We ran rMS-RPBEl on MnPbSb2O8 (Cmmm) (remark: doubtful: it includes the strain energy of another functional's geometry) and found that its formation energy is -1.16 eV/atom.